Simulation summary

When gaseous Ge(NH2)(dmamp)⁺ (doublet, cation of: amido(1-dimethylamino-2-methyl-2-propoxo)germanium) is calculated with ωB97X-D3(BJ), the shortest Ge–N bond length (central atom to ligand) is 1.813 Å, the longest Ge–N distance from the central atom to a ligand is 2.057 Å, the distance between Ge and O is 1.760 Å, the ∠N–Ge–N is 109 degrees, the minimum bond angle θ(N–Ge–O) is 90 degrees and the largest N–Ge–O bond angle is 107 degrees.